Simulation summary

Sr2CuZn (R3m, rhombohedral), +2.4% uniaxial strain along [11-20]; r2SCAN meta-GGA; density of states N(E) averaged over approximately EF ± 0.2 eV 0.673 states/eV per atom; Fermi-surface average of vF 5.152 10⁵ m/s; strain-induced change in total energy 1.337 meV atom⁻¹; uniaxial stress (tension positive) 0.584 GPa